First-principles data

- B in an interstitial site of the Σ3 (112)[1-10] symmetrical tilt boundary in CsCl-structured NiAl, solute coverage of one atom per 0.80 nm²: RPBE (remark: not checked against measurements) minimum segregation energy over all sites, referenced to an interstitial site in bulk NiAl (negative = attractive) -1.60 eV